Computed values

1. Ag1 Ga1 Hg1 Se3 (C2221): r²SCAN theoretical density 6.55 g/cc, energy above the convex hull of competing phases 3 meV/atom, crystal binding energy relative to isolated atoms 2.74 eV atom⁻¹